Computed values

Compound  Symmetry  Case  Theory  Remark  Result
beta-Si3N4  -  complex of a Hf-on-Si substitution and a Si antisite on the N site, charge +3, Cs symmetry, atom: the defect's Si, with 4 N and 1 Si as neighbours  r2SCAN  further local modes may be missing  largest eigenvalue of the on-site force-constant matrix (all other atoms held fixed) 52.0 eV/Å²; middle eigenvalue of the on-site force-constant matrix with all other atoms held fixed 31.3 eV/Å²; lowest eigenvalue of the single-atom Hessian (all other atoms frozen) 22.9 eV/Å²
perovskite-phase SrSnO3  -  epitaxial (111) film, -2% in-plane biaxial strain, P21/c symmetry, axes a_pc ≤ b_pc ≤ c_pc  PBEsol on r²SCAN+rVV10 geometries  this method missed its lab check  electronic contribution to the permittivity along a 4.34; optical dielectric constant along the b axis 4.36; ε^∞_cc 4.36
InGaZnO4 quenched into the amorphous state at 3 K ps⁻¹  -  O atom (of a hydroxyl; neighbours Ga at 1.87 Å (which has 4 O), Zn at 2.00 Å (4 O); H at 0.989 Å; 0.99 Å from the defect) at interstitial H (charge +1; as a hydroxyl; nearest metals Ga at 2.3 Å, Zn at 2.4 Å, Zn at 2.5 Å, Ga at 2.6 Å and Zn at 3.2 Å)  LAK with a full core hole on r²SCAN geometries  such values missed their lab check; a learned potential made the glass  chemical shift of the O K absorption edge onset vs. the same atom with the defect absent 1.41 eV; O K-edge absorption centroid shift relative to the same atom without the defect 1.15 eV
Co substituting for Si at the Σ3 (112)[1-10] symmetric tilt grain boundary in fluorite CoSi2  -  solute coverage 0.96 atoms/nm²  PBEsol + Landauer transport  the same calculation in r2SCAN missed its lab check on pure metals' clean boundaries; what a magnetic solute adds depends strongly on the functional; the functionals differ on the solute's moment; may not be converged  specific resistance for spin-up electrons 3.30 fΩ m²; specific resistance of the spin-down channel 3.26 fΩ m²
the reaction CH2CHCHCHO* → CH2CHCHCO* + H* on Rh(211)  -  -  RPBE//rev-vdW-DF2  not checked against measurements  surface reaction energy ΔE, each adsorbate in its own cell 0.46 eV
wurtzite GaN  P63mc  interstitial F, net spin 0 μB at charge +1 and 1 μB at charge 0  r2SCAN  one charge is never the lowest (negative U); from an extrapolated curve; such values missed their lab check  reorganisation energy λ for q = +1, starting at the q = 0 equilibrium geometry 1.17 eV; reorganisation energy λ for q = 0, starting at the q = +1 equilibrium geometry 3.11 eV
amorphous In2O3  -  In atom (bonded to 5 O; 3.24 Å from the defect) at an O vacancy holding one H (charge +1; as H on metal; the missing O was bonded to 4 In; nearest metals In at 2.2 Å, In at 2.2 Å, In at 2.4 Å, In at 2.6 Å and In at 3.6 Å)  LAK on r²SCAN geometries  such values missed their lab check, which had only other elements; a learned potential made the glass; includes a lasting rearrangement of the glass  C_Q (e²qQ/h) of ¹¹⁵In 201 MHz
electron-impact fragmentation of As(O)H2 gas into a rearranged As(O)H⁺ cation and the atomic anion H⁻  -  -  CCSD(T)//ωB97X-D3(BJ)  not checked against measurements  thermochemical threshold at 0 K 9.09 eV